Formula & Space group & Functional & Result \\
\hline
Cs$_3$DyNd$_2$O$_6$ & No. 12 & r2SCAN & nearest neighbours (Dy–O) 2.33 Å; nearest neighbours (Nd–O) 2.43 Å; nearest neighbours (Cs–O) 3.07 Å \\
CHf$_3$Pt & No. 63 & r2SCAN & nearest neighbours (Hf–C) 2.29 Å; nearest neighbours (Hf–Pt) 2.76 Å \\
Au$_3$CaY$_2$ & No. 123 & r2SCAN & shear modulus 29.0 GPa; Young's modulus 77.2 GPa; Poisson ratio 0.33; density 9.62 g/cm³; hydrostatic bulk modulus 75.7 GPa; universal anisotropy index 0.03 \\
MgN$_4$Zr$_3$ & No. 139 & r2SCAN & states at the Fermi level 0.22 per eV per atom \\
Bi$_2$MgO$_6$Sn & No. 14 & r2SCAN & electrons per atom (filled shells, Bi 6s) 1.8; band centre from the valence band top (filled shells, Bi 6s) -8.29 eV; electrons per atom (filled shells, Bi 6p) 1.3; band centre from the valence band top (filled shells, Bi 6p) -3.79 eV; electrons per atom (filled shells, Sn 5s) 0.6; band centre from the valence band top (filled shells, Sn 5s) -6.75 eV \\
Mg$_2$Pt$_5$Zr & No. 139 & r2SCAN & elastic constant (C11) 270 GPa; elastic constant (C12) 129 GPa; elastic constant (C13) 146 GPa; elastic constant (C33) 231 GPa; elastic constant (C44) 106 GPa; elastic constant (C66) 116 GPa \\
Br$_2$IPb & No. 12 & r2SCAN+rVV10 & theoretical least direct gap 1.94 eV; theoretical band gap with spin-orbit coupling 1.70 eV \\
CuTcBr6 & C2/m & r2SCAN+rVV10 & net magnetic moment 0.00 μB/atom \\